DFT results

With r2SCAN+rVV10, we obtain for the clean NiAl(110) surface with an adsorbed Fe_4 cluster (most stable structure that is 3D or stands on the surface) a shortest Fe-Fe distance in the cluster of 2.33 Å, a shortest interatomic distance to Ni in the surface of 2.36 Å, a Bader charge transfer from the cluster to the support (positive when the cluster loses electrons) of -0.08 e, a cluster-projected net spin moment, Hirshfeld scheme of 12.5 μB and an E$_{adh}$, frozen free-cluster reference (positive = bound) of 7.02 eV.

With r2SCAN+rVV10, we obtain for a cluster of 4 iron atoms on an octahedrally coordinated (1T) PtSe$_{2}$ monolayer (most stable structure that is 3D or stands on the surface) a shortest Fe-Fe distance in the cluster of 2.29 Å, a shortest interatomic distance to Se in the surface of 2.35 Å, a Bader charge transfer from the cluster to the support (positive when the cluster loses electrons) of 1.57 e, a cluster-projected net spin moment, Hirshfeld scheme of 11.9 μB and an E$_{adh}$, frozen free-cluster reference (positive = bound) of 3.87 eV.

Calculations on Fe_3 on α-cristobalite SiO$_{2}$(101) with 4.9 F/nm² (most stable structure that is 3D or stands on the surface) with r2SCAN+rVV10 yield a shortest Fe-Fe distance in the cluster of 2.23 Å, a shortest interatomic distance to O in the surface of 2.02 Å, a Bader charge transfer from the cluster to the support (positive when the cluster loses electrons) of 1.02 e, a cluster-projected net spin moment, Hirshfeld scheme of 9.8 μB and an E$_{adh}$, frozen free-cluster reference (positive = bound) of 0.95 eV.